{"formula": "a-SiO2 (4.1 OH/nm²)", "case": "Cl atom (in Cl3Si2; bonded to Si; one of 3 alike) of the adsorbed product of the step O-H* + (O)2Si(SiCl3)Cl* → (O)3Si(SiCl3)* + HCl (earlier: Si2Cl6 binds at O-H and loses Cl as HCl, then the grafted group loses Cl as HCl to another O-H; SiCl3 = trichlorosilyl), surface coverage 0.69 nm⁻²", "xc": "r²SCAN ΔSCF on r²SCAN+rVV10 geometries", "remark": "not checked against measurements; one small patch, and a learned potential made the glass; the surface is metastable, as it has a lower form; the product may have lower forms", "Cl 2p3/2 core-level shift (CLS) from the line of Cl bound to Si in gas-phase Si2Cl6 [eV]": -0.57, "Cl 2p3/2 XPS shift due to initial-state effects, relative to Si-bound Cl in Si2Cl6 vapor [eV]": -0.15, "final-state term of ΔBE(Cl 2p3/2) vs. gas-phase Si2Cl6 (reference Cl bonded to Si) [eV]": -0.42}